Simulation summary

Formula; Symmetry; Case; Method; Remark; Highest zone-center phonon frequency [cm-1]
InGa2Al3Sb6; P3m1; -; PET-MAD-S 1.6+D3(BJ) (machine-learned potential); without LO-TO splitting; 326
Al3B2Sb5; Imm2; -; DFT (PBEsol); without LO-TO splitting; 534
AlB2-type ScZn2; -; -; DFT-LDA; without LO-TO splitting; 236
PtNi; R-3m; on the lattice of CuNi; DFT (PBEsol); without LO-TO splitting; 372